DFT results

| formula | space group | case | theory | remark | result |
|---|---|---|---|---|---|
| rhombohedral Hf2TiVN4 | R-3m, No. 166 | (11-20) surface, slab thickness = 6.2 Å | HSE06 | doubtful: it includes the strain energy of another functional's geometry | E_surf 2.8 J/m^2 |
| tetragonal Ti4AgZn | P4/mmm, No. 123 | (110) surface, slab thickness = 8.3 Å | BEEF-vdW | doubtful: it includes the strain energy of another functional's geometry | E_surf 1.9 J/m^2 |
| monoclinic calcium wolframate | C2/c, No. 15 | Hf replacing Ca (HfCa), sublattice concentration 1/4 | PBEsol | doubtful: it relaxed to a cell whose proportions differ from the given one's by over 8% | substitution energy E_sub 1.9 eV |
| Hf6CN2 | P-31m | - | LDA | - | calculated VBM–CBM gap 0.0 eV |
| HfNbMnCo | F-43m | - | SevenNet-0 (machine-learned potential) | - | softest optical mode frequency at q = 0 (negative if unstable) 91.81 cm⁻¹ |
| Ag4InBi | F-43m | Mg substituting for In, 1 in 4 | PET-OMat-S (machine-learned potential) | - | substitution energy E_sub -0.5 eV |
| hexagonal Ti4AuC2As | P-6m2, No. 187 | (11-20) surface, slab thickness = 4.6 Å | r²SCAN | - | E_surf 2.1 J/m^2 |
| tetragonal BaPt2Zn4 | P42/mnm, No. 136 | - | r2SCAN+D3(BJ) | - | mean density of states in a window of roughly ±0.4 eV centred on E_F 0.267 states/eV per atom |
| monoclinic Nb6CP2 | C2/m, No. 12 | neutral Nb vacancy (VNb) (14-fold site), 27 atoms per supercell, pure elements as reference | HSE06 | doubtful: it includes the strain energy of another functional's geometry | energy of formation 3.8 eV |
| monoclinic Ni5Al2Ge | C2/m, No. 12 | Ga replacing Ge (GaGe), sublattice concentration 1/4 | r²SCAN | - | lattice constant a 5.261 Å; unit cell dimension b 5.261 Å; lattice parameter c 7.110 Å; mean dopant-site bond length (CN = 12) 2.548 Å; relative change in volume per atom -0.020 % |
| monoclinic WNb6 | C2/m, No. 12 | - | r²SCAN | - | mean density of states in a window of roughly ±0.4 eV centred on E_F 1.200 states/eV per atom |
| ScGaN2 | Cm | (010) surface, 5.1 Å film | SG4 | - | EA 2.7 eV |